Calculated properties

Q: What does RPBE give for MgZn2Se3 in Imm2 (+3% uniaxial strain along [001])?
A: The conduction-band effective mass is 0.13 m_e.

Q: What does PBEsol give for Sb2CoNiO6 in P4mm, tetragonal?
A: The volumetric mass density is 6.850 g/cm³, the average nearest-neighbor distance ⟨dNN⟩ is 1.940 Å, the unit-cell parameter a is 3.628 Å, the c is 8.420 Å and the mean first-shell distance ⟨R⟩ for the Sb site is 2.363 Å.

Task: estimate the PBEsol result for Al3In2P3As2 in R3m, rhombohedral (biaxial ε∥ = +1.6%, (0001) plane).
Answer: unit-cell parameter a 4.110 Å, c 48.99 Å, volumetric mass density 3.847 g/cm³, average nearest-neighbor distance ⟨dNN⟩ 2.422 Å, shortest As nearest-neighbour distance 2.492 Å and longest center-to-vertex distance in the As coordination polyhedron 2.633 Å

Q: What does r2SCAN give for GaScYN3 in P3m1, trigonal?
A: The elastic constant C11 is 301.6 GPa, the elastic constant C12 is 186.9 GPa, the elastic constant C13 is 98.05 GPa, the elastic constant C33 is 399.9 GPa and the elastic constant C44 is 58.63 GPa.